When monolayer SnO on Sc(0001) is calculated with r2SCAN+rVV10 with HSE06 band edges (remark: this method failed a lab check: a barrier's change between two contacts, against spectra), the Schottky barrier Φn is 1.632 eV and the Schottky barrier Φp is 2.356 eV.